Calculations on a chlorine substitutional on oxygen (next to 2 B) in YBO2Se (Cmc21, no. 36) (1 out of 12) with DFT-PBEsol yield a substitution energy of 6.06 eV.

Calculations on a strontium substitutional on calcium in Ca2Ni3GaSi4 (P-4m2, no. 115) (1 out of 8) with PET-MAD-S 1.6 (machine-learned potential) yield a substitution energy of 0.42 eV.

Calculations on a cadmium substitutional on aluminum (site 2 of 3) in Y2MnPt3Al4 (C222, no. 21) (1 out of 12) with DFT-PBEsol yield a substitution energy of 1.40 eV.

Calculations on a bismuth substitutional on antimony in Ca6PdSb2 (P-62m, no. 189) (1 out of 6) with rMS-RPBEl (remark: doubtful: it includes the strain energy of another functional's geometry) yield a substitution energy of 0.32 eV.

Calculations on a copper substitutional on aluminum in fluorite-type PtAl2 (Fm-3m, no. 225) (1 out of 16) with DFT-r2SCAN (remark: doubtful) yield a substitution energy of 1.51 eV.

With MACE-MPA-0 (machine-learned potential), we obtain for a nickel substitutional on gold in CaLaAuZn (F-43m, no. 216) (1 out of 8) a substitution energy of 1.49 eV.

Calculations on a sulfur substitutional on bismuth in SrZnBiF (P4/nmm, no. 129) (1 out of 8) with vdW-DF-cx (remark: doubtful) yield a substitution energy of -1.36 eV.

With WC, we obtain for a bismuth substitutional on antimony (next to 3 Cr and 3 Fe) in CrFe3Sb4 (P-3m1, no. 164) (1 out of 16) (remark: doubtful: it includes the strain energy of another functional's geometry) a substitution energy of 0.52 eV.